First-principles data

Crystal & Symmetry & Functional & Theoretical smallest valence-to-conduction band separation at the same k-point [eV] \\
\hline
Ca2VO4 & Pbam & r²SCAN+U & 1.68 \\